1. germanium vacancy close to the Ge(001)/SiO2 interface, 4.9 Å into the Ge from interface 1, Ge coordination 4: HSE06 (remark: one site in one model; not converged with the cell's size; this method missed its lab check) unrelaxed charge transition level (0 → -1, initial-state geometry) with respect to the valence band top of Ge 0.19 eV, reorganisation energy released in charge state -1 after vertical charge transition from 0 0.14 eV, unrelaxed charge transition level (-1 → 0, initial-state geometry) with respect to the valence band top of Ge -0.03 eV, reorganisation energy released in charge state 0 after vertical charge transition from -1 0.08 eV, ΔQ between the relaxed geometries of charge states 0 and -1 3.0 amu^½ Å
2. germanium vacancy close to the Ge(001)/GeO2 interface, 8.4 Å into the Ge from interface 2, Ge coordination 4: HSE06 (remark: one site in one model; one charge is only metastable; not converged with the cell's size; this method missed its lab check) unrelaxed charge transition level (+1 → 0, initial-state geometry) with respect to the valence band top of Ge -0.20 eV, reorganisation energy released in charge state 0 after vertical charge transition from +1 0.14 eV, ΔQ between the relaxed geometries of charge states +1 and 0 4.5 amu^½ Å